formula & space group & system & method & remark & result \\
\hline
Co2Si3 & P-3m1 & (0001) surface, 9.3 Å film & HLE17 & doubtful: a missing or small moment may come from starting with too little spin, or none & work function 5.72 eV \\
Cu$_2$RhMg$_3$ & P$\bar{3}$m1, #164 & (10$\bar{1}$0) slab, 11.4-Å-thick slab & PBEsol & - & work function 3.72 eV \\
Cr$_2$Se$_2$ClI & Pmm2, #25 & - & r2SCAN+rVV10 & - & calculated width of the largest electronic gap close to E$_F$ 0.419 eV; calculated occupied-unoccupied gap 0.419 eV \\
Mg$_2$BaSi$_2$ & I4/mmm, #139 & (100) slab, 13.8-Å-thick slab & LDA & doubtful: it includes the strain energy of another functional's geometry & specific surface energy 0.98 J/m² \\
W$_6$Se$_3$S & Amm2, #38 & - & rVV10 & doubtful: the cell and its end members may not have kept one structure & mixing energy relative to W$_3$S$_2$ and W$_3$Se$_2$ in the I4/mmm structure 15.82 meV/atom \\
Mo$_2$WZrS$_8$ & P$\bar{6}$m2, #187 & Fe on the Mo site, 1/6 substitution & rVV10 & - & ΔE$_{sub}$ 2.74 eV \\
CuAu$_3$Hf$_2$ & P4mm, #99 & (110) slab, 4.9-Å-thick slab & PBEsol & - & specific surface energy 1.36 J/m² \\
Ge$_5$Si$_3$C$_2$ & Imm2, #44 & (010) slab, 3.6-Å-thick slab & HSE06 & - & work function 4.32 eV \\
Ni$_6$HfSi$_6$ & P6/mmm, #191 & - & HSE06 & - & calculated bandgap 0.00 eV \\
InTl$_2$YBr$_6$ & R3, #146 & Cd on the Tl site (site 2 of 2), 1/6 substitution & PBEsol & - & ΔE$_{sub}$ 1.49 eV \\
alpha-MoO$_3$ & Pnma, #62 & vanadium on the Mo site, 12.5% V doping & rVV10 & - & length of lattice vector a 14.25 Å; unit-cell edge length b 3.710 Å; c 3.881 Å; average distance from the impurity site to the 4 nearest atoms 1.805 Å; per-atom volume change ΔV/V$_0$ -0.734 % \\
AuYLaSi$_3$ & Fmmm, #69 & neutral native Si interstitial, 24-atom supercell & r²SCAN & - & DOS within ~0.4 eV of E$_F$ 0.306 states/eV per atom \\